DFT results

crystal  space group  theory  harmonic mean of the directional hole effective masses [mₑ]
Al₄Te₄BrClI₂  P1  LDA  0.607